Simulation summary

Ga4Se3Te (space group P3m1, no. 156) by r2SCAN+D4 (remark: doubtful: it includes the strain energy of another functional's geometry) → configurational energy relative to the ordered P-3m1 structure containing 17% unlike pairs -0.122 meV per atom